DFT results

α-AlF3(01-12), 5c site, reaction Al(CH3)* + F* + Al(CH3)3(g) → Al(CH3)2* + AlF(CH3)2(g) at a top Al atom (originally bonded to 5 F), 1.92 nm² cell | r2SCAN+rVV10 (remark: not checked against measurements; a state may be metastable) | reaction energy of the ligand's uptake: 1.10 eV
β-ZrF4(100) with one added ZrF4 unit, reaction Zr* + F* + H(Me2amd)(g) → Zr(Me2amd)* + HF(g) (Me2amd = N,N'-dimethylacetamidinate) at the added Zr atom (originally bonded to 6 F), 1.54 nm² cell | ωB97M-V//r2SCAN+rVV10 (remark: not checked against measurements) | reaction energy of the ligand's uptake: -0.51 eV
GaF3(01-12), fivefold site, reaction Ga* + F* + HNMe2(g) → Ga(NMe2)* + HF(g) at a top Ga atom (originally bonded to 5 F), 2.01 nm² cell | rev-vdW-DF2//r2SCAN+rVV10 (remark: not checked against measurements; a state may be metastable; a structure isn't fully relaxed; its electronic state is in doubt) | reaction energy of the ligand's uptake: 1.24 eV
surface-fluorinated wurtzite ZnO(10-10), θ(F) = 11.9 nm⁻², reaction Zn* + CO(g) → Zn(CO)* at a top Zn atom (originally bonded to 4 F and 1 O), 1.34 nm² cell | HSE06-D3(BJ)//r2SCAN+rVV10 (remark: not checked against measurements; the surface is metastable, as it has a lower form) | reaction energy of the ligand's uptake: -0.25 eV
ZrF4(100) in the β phase, reaction ZrH2* + F* + SiH4(g) → ZrH3* + SiH3F(g) at a top Zr atom (originally bonded to 6 F), 1.54 nm² cell | RPBE//r2SCAN+rVV10 (remark: not checked against measurements) | reaction energy of the ligand's uptake: 1.21 eV
fluorinated m-HfO2(-111), F areal density 18.3 × 10¹⁴ cm⁻², reaction Hf* + F* + SiI4(g) → HfI* + SiFI3(g) at a top Hf atom (originally bonded to already come out onto the surface, 6.3 Å from its site, and has 6 F), in a rebuilt form of the surface, 1.31 nm² cell | r2SCAN+rVV10 (remark: not checked against measurements; the surface has many rebuilt forms, and lower ones may exist; the surface is metastable, as it has a lower form) | reaction energy of the ligand's uptake: -0.21 eV
fluorinated (010)-oriented beta-phase Ga2O3, fluorine areal density 11.6×10¹⁴ cm⁻², reaction GaI* + F* + SiI4(g) → GaI2* + SiFI3(g) at a top Ga atom (originally bonded to 3 F and 2 O), 1.37 nm² cell | rev-vdW-DF2//r2SCAN+rVV10 (remark: not checked against measurements; a state may be metastable; the surface is metastable, as it has a lower form) | reaction energy of the ligand's uptake: -0.13 eV
bare amorphous Al2O3, reaction AlCl3* + PMe3(g) → AlCl3(PMe3)* at a top Al atom (originally bonded to 3 O), 1.11 nm² cell | r2SCAN+rVV10 (remark: not checked against measurements; a state may be metastable; one patch of a glass that a learned potential made) | reaction energy of the ligand's uptake: -0.97 eV
fluorinated rutile SnO2 (110) facet with 9.3 × 10¹⁴ F atoms/cm², reaction Sn(CH3)3* + F* + CH4(g) → Sn(CH3)4* + HF(g) at a top Sn atom (originally bonded to 5 O and 1 F), 1.29 nm² cell | r2SCAN+rVV10 (remark: not checked against measurements; a state may be metastable; sensitive to the slab's thickness; the last uptake includes an O atom's return to its site) | reaction energy of the ligand's uptake: 2.75 eV
fluorinated m-ZrO2(-111), F areal density 18.0 × 10¹⁴ cm⁻², reaction Zr* + PMe3(g) → Zr(PMe3)* at a top Zr atom (originally bonded to already come out onto the surface, 6.4 Å from its site, and has 6 F), in a rebuilt form of the surface, 1.33 nm² cell | ωB97M-V//r2SCAN+rVV10 (remark: not checked against measurements; a state may be metastable; the surface has many rebuilt forms, and lower ones may exist; the surface is metastable, as it has a lower form) | reaction energy of the ligand's uptake: -1.29 eV
InF3 surface with (01-12) orientation, reaction In* + F* + HNMe2(g) → In(NMe2)* + HF(g) at a top In atom (originally bonded to 6 F), 1.17 nm² cell | r2SCAN+rVV10 (remark: not checked against measurements) | reaction energy of the ligand's uptake: 0.28 eV
HfF4(100) with a single HfF4 unit added, reaction Hf* + F* + HBr(g) → HfBr* + HF(g) at the added Hf atom (originally bonded to 6 F), 1.52 nm² cell | HSE06-D3(BJ)//r2SCAN+rVV10 (remark: not checked against measurements) | reaction energy of the ligand's uptake: 0.16 eV
SnF4 surface with (001) orientation, reaction Sn(acac)2* + F* + Hacac(g) → Sn(acac)3* + HF(g) at a top Sn atom (originally bonded to 6 F), 1.65 nm² cell | HSE06-D3(BJ)//r2SCAN+rVV10 (remark: not checked against measurements; a state may be metastable; crowded by its periodic images) | reaction energy of the ligand's uptake: 0.53 eV
bare anatase TiO2(101), reaction Ti(OCH3)2* + CH3OH(g) → Ti(OCH3)3* + H* (on O) at a top Ti atom (originally bonded to 5 O), 1.55 nm² cell | rev-vdW-DF2//r2SCAN+rVV10 (remark: not checked against measurements; a state may be metastable; the last uptake includes an O atom's return to its site) | reaction energy of the ligand's uptake: -0.42 eV
bare m-HfO2(-111) surface, reaction Hf(hfac)* + Hhfac(g) → Hf(hfac)2* + H* (on O) at a top Hf atom (originally bonded to 6 O), 1.31 nm² cell | rev-vdW-DF2//r2SCAN+rVV10 (remark: not checked against measurements; a state may be metastable) | reaction energy of the ligand's uptake: -1.97 eV
ScF3 (100) facet at its site of sixfold coordination, reaction Sc(acac)* + F* + Sn(acac)2(g) → Sc(acac)2* + SnF(acac)(g) at a top Sc atom (originally bonded to 6 F), 1.62 nm² cell | HSE06-D3(BJ)//r2SCAN+rVV10 (remark: not checked against measurements; a state may be metastable; crowded by its periodic images) | reaction energy of the ligand's uptake: -0.09 eV